Simulation summary

clean GaP(110) slab, reaction Sb(CH3)3(g) → Sb(CH3)2* + CH3* (dissociative adsorption; Sb(CH3)2 goes to the P atom and CH3 to the Ga atom) at two bonded surface atoms (bare Ga and bare P), periodic cell with a 1.25 nm² cross section; r2SCAN+rVV10; Sb-P distance at the transition state (a bond that the reaction forms) 2.98 Å; C-Ga distance at the transition state (a bond that the reaction forms) 2.09 Å; Sb-C distance at the transition state (a bond that the reaction breaks) 2.77 Å
the aqueous cleavage of the P-O bond of PH(O)(OCH2CH3)-OCH2CH3 by acid hydrolysis with H3O⁺, 3 further explicit waters, etchant at 1 mol/L, associative path; r2SCAN-D4/SMD//B3LYP-D4 (remark: this method missed its lab check; the change with temperature is unreliable; probably too high, as the hydronium must stay beside the bond); log10 of the Eyring rate per bond in s⁻¹ (80 °C, 1 mol/L of etchant) -6.1
aminated monoclinic HfO₂(001) with 3.8 bridging NH₂ per 100 Å² and 3.8 bridging OH per 100 Å², recoil ejection of Hf(NH2) from the surface, Hf(NH₂) incl. shared ligands, outward surface-normal kick, 5 Hf-O, 1 N-Hf surface bonds, Hf 2.15 Å below the top atom, 1.06 nm² cell, 0 K; r2SCAN molecular dynamics (remark: not checked against measurements; may be off, as the trajectory didn't conserve energy well); outward kinetic energy left to the HfO(NH2)(OH) once it has escaped (estimated after a recoil of 14.65 eV) 0.54 eV
TiSi₂ (Fddd, orthorhombic), Sb incorporated on the Ti sublattice (Sb_Ti), rich limits from the elemental reference phases or the onset of spontaneous vacancy formation, neglecting secondary compound phases; optB86b-vdW on r2SCAN geometries (remark: not checked against measurements); solution energy (Ti-rich, Sb from bulk Sb) 5.19 eV; solution energy (Si-rich, Sb from bulk Sb) 3.54 eV
a-InGaZnO (In:Ga:Zn = 10:1:1), O atom (bonded to 4 In; 3.43 Å from the defect) at interstitial H (charge +1; as a hydroxyl; nearest metals Zn at 2.5 Å, In at 2.8 Å, In at 2.9 Å, In at 2.9 Å and In at 3.0 Å); DFT (r2SCAN) (remark: not checked against measurements; a learned potential made the glass; without the cell's charged background, about 0.2 eV higher per unit of positive charge; with the core hole its sign may differ); initial-state O 1s binding-energy shift (relative to its element's mean in the defect-free film) -0.05 eV; initial-state O 1s binding-energy shift (relative to the same atom without the defect) 0.16 eV
reaction SiHCl₃* → SiCl₃* + H* on Si-terminated CoSi₂(111) precovered with 6.3 CH₂CHCH₂ per nm², simulation cell of 1.12 nm² in the surface plane; r2SCAN+rVV10//rev-vdW-DF2 (remark: the same calculation in rev-vdW-DF2 missed its lab check on clean surfaces' barriers; the surface itself rearranges; the barrier may be too high, as the path starts above the reactants' lowest state; the layer rearranges into a higher form than its reference, and a lower one may exist; the search may have missed a lower arrangement of the layer; the barrier may be too low, as DFT didn't follow the whole path); activation barrier from the adsorbed reactant 2.32 eV
the aqueous conversion of [Au(SO4)2(H2O)2]⁻ (square planar, singlet, ligand bound by 2 sulfuryl O) to [Au(HSO4)(SO4)(OH)(H2O)]⁻ (square planar, singlet, ligand bound by 2 sulfuryl O, protonated at sulfuryl O), balanced by liquid water; ligand, in any protonation state: sulfate; ωB97M-V/SMD//B3LYP-D4 with no outer waters (remark: not checked against measurements); standard Gibbs energy change at 25 °C -2.4 kJ/mol
uncovered (101̄0) surface of hexagonal wurtzite-type ZnO, ordered monolayer of the carboxylic acid C5H10O2 (R-COOH → RCOO* + H*, R = butyl, H* on a surface anion), coverage 3.98 molecules nm⁻², 2 per surface cell; BEEF-vdW on rev-vdW-DF2 geometries (remark: this kind of calculation missed its lab check; such changes were mostly too negative); change in work function on coating (the step in the vacuum level, with no band bending) -0.44 eV
a single Pt adatom on Cu(110) under 3% of biaxial compression; r2SCAN+rVV10 (remark: this method missed its lab check on metal adatoms; one such structure, met by chance); adsorption energy from the free atom, once it has entered or rearranged the surface -5.936 eV
H-covered (112̄0) surface of 4H-SiC, reaction Cl(g) + H* → HCl(g) (abstraction by a radical) at a surface Si atom, 1.07 nm² slab cell; rev-vdW-DF2//r2SCAN+rVV10 (remark: r2SCAN+rVV10 missed its lab check on barriers; a barrierless path may exist; a lower path may exist; other bonds change too); activation barrier (from the start of the path) 0.29 eV; transition-state energy (relative to the separated reactants) -0.66 eV; reverse barrier (from the adsorbed products) 0.50 eV; overall barrier (largest rise from any state to a later one, desorption included) 0.43 eV
Co (P6₃/mmc, hexagonal), F at an interstitial site (Fᵢ), FM, most stable site, μ_F from F₂ gas; PBEsol on rescaled RPBE geometries (remark: not checked against measurements); solution energy (without zero-point energy) 1.84 eV; solution energy (with zero-point energy from RPBE) 1.87 eV
Al(dmap)Cl2 adsorbed on Al/Cu-terminated θ-CuAl2(101), dmap: 1-dimethylamino-2-propoxide; detailed balance with unit sticking on optB88-vdW//rev-vdW-DF2 (remark: the same calculation in rev-vdW-DF2 missed its lab check on binding energies); log10 of the desorption rate constant in s⁻¹ (200 °C) -0.2; log10 of the desorption rate constant in s⁻¹ (300 °C) 2.9; log10 of the desorption rate constant in s⁻¹ (400 °C) 5.1
RhF₆ + BCl₃ → RhClF₅ + BCl₂F (gas-phase ligand exchange); PBE0-D3(BJ)//ωB97X-D3(BJ) (remark: not checked against measurements); activation enthalpy at 298 K (from separated reactants, quartet path) -47.9 kJ/mol
NbB₂ (P6/mmm, hexagonal), vacancy-assisted Si migration, Nb-site substitutional–vacancy pair, vacancy also on the Nb site; PBEsol on r2SCAN geometries (remark: not checked against measurements; a structure wasn't relaxed in its final electronic state); solute-vacancy binding energy (positive if they attract) 0.35 eV
alpha-quartz SiO₂, Tc incorporated on the Si sublattice (Tc_Si), total magnetic moment 3 μB for q = 0 and 4 μB for q = -1; DFT (r2SCAN) (remark: such values missed their lab check); emission width at 0 K (electron capture at charge 0) 0.56 eV; emission width at 0 K (hole capture at charge -1) 0.61 eV
rutile (TiO₂), Co incorporated on the Ti sublattice (Co_Ti), charge 0, spin 1/2, about C1 symmetry, nucleus: O with 3 Ti at 1.94 to 1.96 Å, 4.05 Å from the atom with the most spin; r2SCAN on HSE06 geometries (remark: a lower, rearranged state exists); quadrupole coupling eQVzz/h of ¹⁷O 1.40 MHz; net spin on the atom (in its Voronoi cell) 0.005 electrons